Compound	Space group	Case	Theory	Result
WVS2Se2	P1	-	rev-vdW-DF2	electronic DOS in a window of about ±0.4 eV centered on the Fermi energy 0.546 states/eV per atom
LiMoO$_4$Rb	Cc	substitutional sodium impurity at the lithium site (Na$_{\mathrm{Li}}$), 1/4 substitution	HSE06	calculated largest spacing between adjacent energy levels near the Fermi level 6.260 eV; calculated gap between the highest occupied and lowest unoccupied levels 6.260 eV
Sr2Au5Al5	Pmmm	In substituting for Al (next to 3 Al and 5 Au), 1 in 10	TPSS	electronic DOS in a window of about ±0.4 eV centered on the Fermi energy 0.376 states/eV per atom
CoRu$_3$Ta$_2$	R$\bar{3}$m	-	PET-OMat-S (machine-learned potential)	volume 14.9 Å3/atom